Calculated properties

1. Cd2ZnS2Se in I-4m2, tetragonal, neutral vacant Cd site, 30-atom cell, μ_i = μ_i(pure element): LDA formation energy E_f 3.10 eV